1. Li7NbO6 (space group P1): HSE06 hybrid DFT electronic contribution to the dielectric constant 3.27, minimum optical phonon frequency at q = 0 161 cm⁻¹, top of the phonon spectrum at Γ with the LO–TO correction applied 821 cm⁻¹
2. AgSn2Te3 (space group Immm): r2SCAN meta-GGA total magnetic moment per atom 0.00 μB/atom
3. Bi₂O₂(BO₃) (space group Cmc2₁): r2SCAN meta-GGA crystallographic density Dx 8.25 g/cc, energy above the lowest-energy combination of other phases 77 meV per atom, energy of cohesion 4.70 eV/atom, DOS(EF) 0.28 per eV per atom
4. niobium tetrabromide (NbBr₄) (space group C2/m): r²SCAN+rVV10 κph,a (300 K, r2SCAN BTE) 0.70 W/m·K, κ_lat,b (300 K, BTE, r2SCAN) 4.39 W/m·K, κL along c at 300 K (r2SCAN-BTE) 0.71 W/m·K, cutoff MFP giving half of the total lattice thermal conductivity at 300 K by the BTE with the r2SCAN meta-GGA 14.0 nm, direction-averaged phonon thermal conductivity of the isotopically pure crystal at 300 K from the Boltzmann transport equation with r2SCAN 1.92 W/m·K, τ_4ph⁻¹/τ_tot⁻¹ for heat-carrying modes (r2SCAN-BTE, T = 300 K) 17.6 %
5. Ga₅As₃Te₃ (space group Pmm2): rev-vdW-DF2 heat of formation -0.30 eV/atom
6. TcIr₃ (space group P6₃/mmc), (10-11) slab: r2SCAN meta-GGA work function φ 4.77 eV
7. SmSnBi (space group Cmcm), (130) slab: r²SCAN+rVV10 work function φ 3.93 eV
8. Nd₂Mg₇ (space group R-3m): r²SCAN+rVV10 heat of formation -0.07 eV/atom